First-principles data

VRuGa intermetallic (I4mm, #107), (100) facet, 10.5 Å thick
functional: PBEsol
density of states within about 0.2 eV of the Fermi level: 0.721 states/eV per atom

hafnium boride HfB (Cmcm, #63)
functional: TASK
density of states within about 0.2 eV of the Fermi level: 0.356 states/eV per atom
mean Fermi velocity: 6.039 10⁵ m/s

calcium iron cobalt carbide CaFeCoC2 (I-4m2, #119), (100) facet, 5.1 Å thick
functional: LDA
density of states within about 0.2 eV of the Fermi level: 0.456 states/eV per atom

Ba5Mg4In4 intermetallic (C2/m, #12), (101) facet, 4.7 Å thick
functional: AM05
density of states within about 0.2 eV of the Fermi level: 0.892 states/eV per atom

MoMn2Al intermetallic (Fm-3m, #225), (110) facet, 8.2 Å thick
functional: PBEsol
density of states within about 0.2 eV of the Fermi level: 0.884 states/eV per atom
spin polarisation near the Fermi level: -11.91 %
largest spin moment on one atom: 2.163 μB

Pd8InAl2 intermetallic (C2/m, #12), (100) facet, 6.4 Å thick
functional: r2SCAN
density of states within about 0.2 eV of the Fermi level: 0.447 states/eV per atom

Mg3Hf2 intermetallic (R-3m, #166), (11-20) facet, 6.3 Å thick
functional: PBEsol
density of states within about 0.2 eV of the Fermi level: 0.752 states/eV per atom

platinum palladium boride Pt2PdB (Cmcm, #63), (100) facet, 8.4 Å thick
functional: HSE12s
density of states within about 0.2 eV of the Fermi level: 0.404 states/eV per atom

Au3Ag (P63/mmc)
functional: r2SCAN
density of states within about 0.2 eV of the Fermi level: 0.305 states/eV per atom

LaCoPO(100) surface (P4/nmm, #129), 9.7 Å thick
functional: LDA
density of states within about 0.2 eV of the Fermi level: 0.301 states/eV per atom
largest spin moment on one atom: 0.000 μB

Ti2Sn intermetallic, thin film exposing the (10-10) face, with a thickness of about 8 Å
functional: r2SCAN
density of states within about 0.2 eV of the Fermi level: 1.038 states/eV per atom

Zr3In intermetallic, thin film exposing the (0001) face, approx. thickness 10 Å, Sn instead of the outermost In
functional: r2SCAN
density of states within about 0.2 eV of the Fermi level: 1.206 states/eV per atom

NbMo8 intermetallic (I4/mmm, #139)
functional: PBEsol
density of states within about 0.2 eV of the Fermi level: 0.537 states/eV per atom
shear modulus (Hill average): 123.4 GPa
Young's modulus (Hill average): 321.2 GPa
elastic constant C11: 484.1 GPa
elastic constant C12: 165.6 GPa
elastic constant C13: 160.6 GPa

ErHCl (R-3m)
functional: HSE06+D3(BJ)
density of states within about 0.2 eV of the Fermi level: 0.141 states/eV per atom
spin polarisation near the Fermi level: 23.39 %
largest spin moment on one atom: 2.968 μB

barium strontium copper germanide BaSrCuGe, thin film exposing the (11-20) face, around 9 Å in thickness, indices relative to the ordered structure's axes
functional: SOGGA
density of states within about 0.2 eV of the Fermi level: 0.753 states/eV per atom

TiCo3 intermetallic (P63/mmc, #194), (0001) facet, 18.5 Å thick
functional: PBEsol
density of states within about 0.2 eV of the Fermi level: 1.209 states/eV per atom
spin polarisation near the Fermi level: -50.28 %
largest spin moment on one atom: 1.291 μB